Computed values

We ran rev-vdW-DF2//r²SCAN+rVV10 on the reaction O-Sn(OMe)3* + H2O → O-Sn(OH)(OMe)2* + MeOH (co-reactant's ligand exchange; following O-H* + Sn(OMe)4 → O-Sn(OMe)3* + MeOH; the grafted Sn is bonded to one O and one OH of the surface) on (101)-oriented alpha-cristobalite SiO2 with a silanol number of 4.9 OH/nm2 (all single silanols) (1.63 nm² cell) (remark: not checked against measurements) and found that its ΔE_ads of the pre-reaction complex (negative when bound) is -0.89 eV, its reaction energy from separated reactants to separated products is 0.09 eV, its energy of reaction ΔEr at the most favourable site studied (reactants and products both separated) is 0.01 eV, its ΔE_rxn from separated reactants to products still adsorbed on the surface is -0.81 eV and its energy of desorption of the volatile reaction product is 0.90 eV. When the (Cl_O–Hf_Al) defect complex in α-aluminum oxide (charge +1, spin 1/2, about C1 symmetry, nucleus: Al with 6 O at 1.81 to 1.99 Å, 3.19 Å from the atom with the most spin) is calculated with PBEsol on HSE06 geometries (remark: the isotropic part lacks core polarization), the ²⁷Al Fermi contact coupling A_iso is 15.6 MHz and the b(²⁷Al) = (A∥ − A_iso)/2 is 0.73 MHz. We ran HSE06 ΔSCF on r²SCAN+rVV10 geometries on a surface Hf atom (bonded to 4 O and 2 F, and to F of the adsorbate; 0.9 Å below the adsorbate-free surface's top heavy atom) beside intact adsorbed SiF4 on fluorinated (001) surface of monoclinic HfO2 with a bridging F coverage of 7.6 nm⁻² (coverage 0.95 per nm²) (remark: its lab check passed, but had no case like this; one of several forms of this termination; the surface is metastable, as it has a lower form; its calibration, in a metal, may not carry over; at best metastable, as a reacted form is lower; less sure for a transition metal in a compound) and found that its BE(Hf 4f7/2) relative to E_vac of the surface prior to adsorption (single-line experimental calibration) is 23.01 eV. We ran r²SCAN+rVV10 on the band of the C-H stretch of CH bonded to two C and Mo (the lower in wavenumber of 2 such; one mode per cell) at the reacting site after the step aniline → NHPh* + H* (aniline dissociates at a bond to H) on clean Mo(110) (1.1 nm² cell) (remark: the product may have lower forms) and found that its bond length averaged over the stretching bonds is 1.097 angstrom and its bond-projected interatomic force constant in Cartesian coordinates is 29.2 eV/Å².